DFT results

Compound  Symmetry  System  Method  Remark  Result
NaYMgWO6  Pc  (010) surface  DFT (r2SCAN)  -  surface energy γ 1.18 J/m^2
Mo1 S24 Sc23 Se24  P1, No. 1  -  HSEsol  -  density ρ 4.34 g/cc; decomposition energy (negative if stable) 86 meV per atom
SrCa(O2)2  C2/m  -  a fit to the RPA's screening (on r²SCAN's bands)  -  reciprocal screening length 1.47 Å⁻¹
Sc4MgAg3  Pmmm  -  DFT (r2SCAN)  -  shear elastic modulus 34 GPa; Young's modulus 88 GPa
Mg3TeO6  R-3  -  DFT (r2SCAN)  -  net magnetization 0.00 μB per atom
B3 Mn2(131) slab  Cmcm, No. 63  -  RPBE  -  H adsorption energy (RPBE) -0.43 eV; ΔE_ads(OH) at the RPBE level -0.55 eV; RPBE adsorption energy of H relative to that of OH 0.12 eV
Ba1 Cl5 Gd1  C2/c, No. 15  -  DFT (r2SCAN)  -  ΔH_f -2.76 eV per atom
MgBe2Te3  Cmc21  -  hybrid DFT (HSE06)  -  calculated minimum direct energy gap 3.36 eV; calculated electronic band gap E_g with SOC included 2.86 eV
AgInTeSe  I212121  -  DFT (r2SCAN)  -  V/N 31.0 A^3/atom
rock-salt SrPo  -  -  HSE06 with spin-orbit coupling where it matters, at 300 K  -  m*_DOS,h (HSE06) 0.53 m_0
Fe5 Zn4(411) slab  I4/mmm, No. 139  -  DFT (r2SCAN)  -  surface energy γ 1.76 J/m^2
Cu3 Si1  P6₃/mmc, No. 194  -  DFT (r2SCAN)  +0.74 eV on another face  ΔE(H*) − ΔE(CO*) computed with r2SCAN 0.37 eV